Simulation summary

| Compound | Space group | Case | Theory | Substitutional energy [eV] |
|---|---|---|---|---|
| ordered Sn0.25Ge0.75C | Pm | substitutional Ga impurity at the Ge site (Ga_Ge) (site 1 of 3), 1 in 12 | PBE | -0.35 |